According to HSE06, on the structure from r2SCANh, cubic antiperovskite Ca₃BiN has an electronic permittivity in HSE06 of 9.13.

According to AMSET without the carriers' screening of phonons (r2SCAN's bands fitted to HSE06's, with spin-orbit coupling), chalcopyrite AgGaS2 [I-42d] has a share of polar phonons in the pure crystal's scattering of holes at 600 K of 90 %, a ratio of the best axis's peak power factor with holes at 600 K by AMSET to the worst axis's at that doping of 1.6, a peak power factor with holes at 600 K by AMSET along the best axis of 11.8 μW/(cm K²), a conductivity with 10¹⁹ holes per cm³ at 600 K by AMSET of 7 S/cm and a mobility with 10¹⁹ holes per cm³ at 600 K by AMSET of 5 cm²/(V s).